DFT results

VCoB8 (space group P21/c, no. 14) by r²SCAN → B0 258 GPa
Zn3O2(CO3) (space group P2/m, no. 10) by r2SCAN+rVV10 → total magnetic moment per atom 0.00 μB per atom
RhZrTe4 (space group P-3m1, no. 164) by r2SCAN+rVV10 → mean atomic volume 27.3 Å³ per atom
SrCaVWO6(10-1) surface (space group P-1, no. 2) by r²SCAN → surface energy 1.36 J/m^2
Ag2Pb2O3 (space group I4/mmm, no. 139) by r2SCAN+rVV10 → mean atomic volume 19.3 Å³ per atom
CaFe2O4-type NaCrTiO4 by r2SCAN+U → B0 159 GPa
MgB2O4 (space group P21/c), (010) surface by r²SCAN → surface energy 1.18 J/m^2
CuSc3O5 (space group P21/m) by r²SCAN → crystal density 4.21 g/cm3, energy relative to competing phases 60 meV per atom, E_coh 6.59 eV atom⁻¹